DFT results

According to ωB97M-V//ωB97X-D3(BJ), the gas-phase dissociative ionization e⁻ + BH3(NMe3) → BH3 + NMe3⁺ + 2 e⁻ (remark: not checked against measurements) has a thermochemical threshold energy at 0 K of 9.25 eV.
At the TASK level, an O vacancy near the interface of amorphous HfO2 on amorphous InGaZnO4 (4.3 Å into the amorphous HfO2 from interface 1, at a site bonded to 3 Hf) (remark: one site in one model; shallow levels aren't counted; a nearby site is lower; a lower state of another sort isn't counted; includes a wider rearrangement of the stack; a lower structure may be missing) shows a stable charge across the gap of amorphous InGaZnO4 of 2 e.
According to RPBE//rev-vdW-DF2, the reaction CpH* → (Cp)* + H* on Si-terminated ZrSi2(021) (axes c < a < b) has an activation barrier from the adsorbed reactant of 0.91 eV and an energy of the transition state relative to the gas-phase reactant of 0.64 eV.
According to ωB97M-V//r2SCAN+rVV10, the reaction Hf* + 4 F* + 4 Hacac(g) → Hf vacancy + Hf(acac)4(g) + 4 HF(g) at a top Hf atom (originally bonded to already come out onto the surface, 6.3 Å from its site, and has 6 F) on fluorinated m-HfO<sub>2</sub>(-111) with 18.3 F/nm² (reconstructed surface, 1.31 nm² cell) (remark: r2SCAN+rVV10 missed its lab check on which materials etch; the surface has many rebuilt forms, and lower ones may exist; the surface is metastable, as it has a lower form) has an overall reaction energy per atom removed of 2.50 eV.
At the PBE0-D3(BJ)//ωB97X-D3(BJ) level, the process e⁻ + GeF(NH<sub>2</sub>) → GeF + NH<sub>2</sub>⁻ (dissociative attachment, gas phase) (remark: not checked against measurements) shows a thermochemical threshold energy at 0 K of 3.25 eV.
At the DLPNO-CCSD(T)/CBS//B3LYP-D4 plus ωB97M-V/SMD solvation level, the aqueous Si(OH)<sub>2</sub>F-OSiH<sub>3</sub> + F⁻ reaction (Si–O cleavage, SiO<sub>2</sub> cluster model) (microsolvated by 3 extra waters, 1 mol/L etchant, associative route) (remark: this method missed its lab check; the change with temperature is unreliable) shows a log10 of the Eyring rate per bond in s⁻¹ (80 °C, 1 mol/L of etchant) of 1.5.
At the HSE06 level, MgRh<sub>6</sub>As<sub>4</sub> (P-6m2) (DFT-r2SCAN optimised crystal structure) shows a product ρλ of resistivity and mean free path (constant mean free path, along a) of 25.1 ×10⁻¹⁶ Ω m², a product ρλ of resistivity and mean free path (constant mean free path, along c) of 23.0 ×10⁻¹⁶ Ω m² and a product ρλ of resistivity and mean free path (constant mean free path, from the conductivity's mean over directions) of 24.4 ×10⁻¹⁶ Ω m².
According to r2SCAN+rVV10, a Cl atom (bonded to Si, and to Hf of the surface; Cl-Si 2.14 Å, Cl-surface Hf 2.99 Å) of intact adsorbed Si(nPr)Cl3 on hydroxylated monoclinic HfO2(-111), with 2.3 terminal OH and 2.3 bridging OH per nm² (coverage 0.76 per nm²) (remark: at best metastable, as a reacted form is lower) has a height above the adsorbate-free surface's top heavy atom of 1.3 Å.
At the r2SCAN level, an O atom (bonded to 2 In, 1 Ga and 1 Zn; 2.94 Å from the defect) at interstitial H (charge +1; as a hydroxyl; nearest metals Ga at 2.5 Å, In at 2.5 Å, In at 2.5 Å, Zn at 2.7 Å and In at 3.3 Å) in amorphous 4:1:1 indium-gallium-zinc oxide (remark: not checked against measurements; a learned potential made the glass; without the cell's charged background, about 0.2 eV higher per unit of positive charge; with the core hole its sign may differ) shows an initial-state O 1s binding-energy shift (relative to its element's mean in the defect-free film) of 0.07 eV and an initial-state O 1s binding-energy shift (relative to the same atom without the defect) of 0.08 eV.
At the PBEsol on rescaled r2SCAN geometries level, a freestanding 0.4-nm-thick (001)-oriented thin film of Mo<sub>2</sub>N (I4<sub>1</sub>/amd) (6 atomic layers, 300 K, current along the less conductive in-plane <100> axis) (remark: not checked against measurements) shows a ballistic conductance per width of 1.98 G₀/nm, a ballistic conductance per cross-sectional area of 0.390 ×10¹⁵ S/m², a ratio to the bulk's ballistic conductance per area of 0.409 and a ratio to the bulk's conductivity (at the same constant relaxation time) of 0.240.
At the CCSD(T)//ωB97X-D3(BJ) level, the gas-phase dissociative ionization e⁻ + SbCl2(OMe) → SbCl(OMe)⁺ + Cl + 2 e⁻ (remark: not checked against measurements) shows a thermochemical threshold energy at 0 K of 11.12 eV.
According to r2SCAN+rVV10//rev-vdW-DF2, the reaction CHC* → CH* + C* on Si-terminated C54-TiSi<sub>2</sub>(111) (remark: the same calculation in rev-vdW-DF2 missed its lab check; the surface itself rearranges) has an activation barrier from the adsorbed reactant of 0.85 eV.
At the LDA level, anatase TiO2 with 1 Sr for Ti and 1 O vacancy in 12 formula units (lowest arrangement found, stress-free, space group P1) (remark: not checked against measurements; the anatase cell is partly reconstructed) shows a calculated band gap of 2.66 eV.
At the ωB97M-V//r2SCAN+rVV10 level, the reaction OH* + ethanedithiol → C2H5S2* + H2O (ethanedithiol = 1,2-ethanedithiol) on methylated amorphous SiO<sub>2</sub> with 2.8 × 10¹⁴ Si-CH<sub>3</sub>/cm² and 1.4 × 10¹⁴ OH/cm² (SiOCH model) (cell footprint 1.45 nm²) (remark: not checked against measurements; one patch of a glass that a learned potential made; the slab may have a lower form) shows a reaction energy (from the separated reactants to the adsorbed products) of -0.03 eV, a reaction energy (from the separated reactants to the separated products) of 0.22 eV and a desorption energy of the gaseous product of 0.25 eV.
According to PBEsol, Na at a substitutional site (Na<sub>C</sub>) in cubic diamond (C) (q = +1, spin state 2S = 2) (remark: its small supercell probably lowers the symmetry; rough, as its spin state depends on the k-points; sensitive to a small gap between the defect's levels) has a stretching force constant between Na and C (the nearest C) of 17.2 eV/Å² and a stretching force constant between Na and C (the 2nd to 4th nearest C) of 16.0 eV/Å².
According to r2SCAN+rVV10, HBr at the mono-H-terminated Si(111) surface, one H per topmost Si (molecularly adsorbed at 0.87 per nm²) (remark: not checked against measurements) has an adsorption energy (negative if bound) of -0.13 eV.
At the a collision-limit estimate on ωB97M-V//PBE0-D3(BJ) level, the gas-phase reaction Ti(CF3)Cl3 → TiCl3 + CF3 (remark: not checked against measurements) shows a log10 of an upper bound on the high-pressure rate constant in s⁻¹ (200 °C) of -1.0, a log10 of an upper bound on the high-pressure rate constant in s⁻¹ (300 °C) of 2.5 and a log10 of an upper bound on the high-pressure rate constant in s⁻¹ (400 °C) of 5.0.
At the r2SCAN level, an O atom (neighbours Zn at 1.93 Å (which has 4 O), Zn at 2.02 Å (4 O), Zn at 2.02 Å (4 O), Zn at 2.18 Å (5 O); 2.42 Å from the defect) with the most spin in its sphere at interstitial H (charge 0; as H on metal; nearest metals Zn at 1.7 Å, Zn at 1.7 Å, Zn at 2.6 Å, Zn at 2.7 Å and Zn at 3.0 Å) in amorphous InGaZnO4 (cooled at 270 K/ps) (remark: a learned potential made the glass; this form is never the stable one in HSE06) shows a net s spin on the atom (in its PAW sphere) of 0.008 electrons and a net p spin on the atom (in its PAW sphere) of 0.211 electrons.
According to rev-vdW-DF2, the elementary step CHCHCHCHCH* + * → CHCHCCHCH* + H* on Ni(111) (remark: this method missed its lab check) has an activation barrier from the adsorbed reactant of 0.35 eV.
At the r2SCAN+rVV10//rev-vdW-DF2 level, the elementary step CH<sub>3</sub>CH(CH<sub>2</sub>)OH* + * → CH<sub>3</sub>C(CH<sub>2</sub>)OH* + H* on Co(0001) (remark: not checked against measurements) shows a reaction energy (each species adsorbed separately) of -0.42 eV.
At the transition-state theory on r2SCAN+rVV10 level, the reaction MoCl5 → MoCl4* + Cl* at a full inhibitor layer of trimethoxy(propyl)silane (bound by Si(nPr)(OMe)3 → SiC5H13O2* + CH2O* + ½ H2; 2.0 per nm²) on clean Mo(110) (supercell area 1.54 nm², p<sub>gas</sub> = 10 Pa) (remark: not checked against measurements; an upper limit; the inhibitors move aside, over an unknown barrier; with estimated vibrations) shows a log10 of the reaction probability per collision (400 °C) of 0.0.
According to HSE06 on r2SCAN geometries, an In atom (bonded to 5 O; 3.25 Å from the defect) at interstitial H (charge +1; as a hydroxyl; nearest metals In at 2.5 Å, In at 2.7 Å, In at 2.8 Å, In at 2.8 Å and In at 2.9 Å) in a-In-Zn-O (cation ratio In:Zn = 5:1) (remark: such values missed their lab check, which had only other elements; a learned potential made the glass) has a quadrupole coupling C_Q of ¹¹⁵In of -195 MHz.
At the DLPNO-CCSD(T)/CBS//B3LYP-D4 plus ωB97M-V/SMD solvation level, the transformation of HBr plus GaCl<sub>2</sub>(AsH<sub>2</sub>)(H<sub>2</sub>O) into AsH<sub>3</sub> plus GaBrCl<sub>2</sub>(H<sub>2</sub>O) under aqueous conditions (1 M undissociated species in pure water, implicit solvent only) (remark: checked against only a few measurements) shows a Gibbs energy of reaction at 25 °C of -58.2 kJ/mol.
According to rev-vdW-DF2, Ni(tmeda)Cl2 adsorbed on Ni-terminated δ-Ni2Si(100) (axes b < a < c) (tmeda: tetramethylethylenediamine) (remark: this method missed its lab check) has an adsorption energy (negative if bound) of -2.59 eV and a formation energy (against Ni(s), CH4(g), NH3(g), HCl(g) and H2(g)) of 2.51 eV.